{"compound": "low-density amorphous InGaZnO4 (5.24 g/cm³)", "system": "In atom (neighbours O at 2.06, 2.07, 2.09 and 2.30 Å; H at 1.80 Å; nearest metal Zn at 2.98 Å; 1.8 Å from the defect) at an O vacancy holding one H (charge +1; as H on metal; the missing O was bonded to 2 In and 2 Zn; nearest metals In at 2.0 Å, Zn at 2.2 Å, In at 2.2 Å, Zn at 2.3 Å and Ga at 3.4 Å)", "method": "LAK ΔSCF on r2SCAN geometries", "remark": "not checked against measurements; a learned potential made the glass; without the cell's charged background, about 0.2 eV higher per unit of positive charge", "In 3d XPS binding energy shift vs. the mean over In atoms in the defect-free film [eV]": -0.07}
{"compound": "amorphous InGaZnO_x (In/Ga/Zn molar ratio 10/1/1)", "system": "In atom (with a share of the trapped electrons; neighbours O at 2.12, 2.16, 2.16 and 2.16 Å; nearest metal Ga at 2.81 Å; 5.45 Å from the defect) at interstitial H (charge -1; as a hydroxyl; nearest metals In at 2.6 Å, Ga at 2.7 Å, In at 2.7 Å, In at 2.7 Å and In at 2.8 Å)", "method": "LAK ΔSCF on r2SCAN geometries", "remark": "not checked against measurements; a learned potential made the glass; it may ionize in a larger cell; metals trap two of the electrons, and in HSE06 such forms are almost never as stable as charge +1; without the cell's charged background, about 0.2 eV higher per unit of positive charge", "In 3d XPS binding energy shift vs. the mean over In atoms in the defect-free film [eV]": -0.33}